{"compound": "rhodium silicide (RhSi)", "space_group": "Pnma", "system": "Fe dissolved, element-rich limits at μ_i = μ_i(pure element) or where a vacancy formation energy reaches zero, other compounds neglected", "method": "RPBE on r²SCAN geometries", "remark": "the same calculation in r2SCAN missed its lab check; this route is in doubt", "activation energy for Rh-vacancy-mediated diffusion at equilibrium under Rh-rich conditions, referenced to the most stable site [eV]": 5.26, "Q (V_Rh mechanism, equilibrium, Si-rich, from the most stable site) [eV]": 3.45}